{"compound": "baddeleyite-type O2Ti", "space_group": "P2_1/c, No. 14", "system": "(001)-plane biaxial strain: +1.5%", "method": "PET-MAD-S 1.6 (machine-learned potential)", "remark": "doubtful", "lowest q = 0 optical phonon frequency ν_opt (minus sign if imaginary) [cm⁻¹]": 81.11}
{"compound": "Fe2PbS4", "space_group": "I4/m, No. 87", "method": "HSE06", "computed band-gap energy [eV]": 1.7}